sandwich of non-crystalline Ta$_2$O$_5$ between TiN(001) slabs (oxygen content raised by 5.2 atoms per nm²), Ta atom (bonded to 5 O at 1.83 to 2.14 Å; 2.4 Å from the defect's centre; 3.3 Å into the amorphous Ta2O5 from the electrode's outer plane) at an O vacancy (1.9 Å into the amorphous Ta2O5 from the electrode's outer plane) in a stack by PBEsol ΔSCF on r2SCAN geometries (remark: atoms' shifts narrowly missed their lab check; one small model of the interface; a lower structure may be missing; the oxide's binding energies are probably too high) => Ta 4f chemical shift with respect to TaF$_5$ vapour (solid's binding energy from the Fermi level, vapour's from the vacuum level) -10.14 eV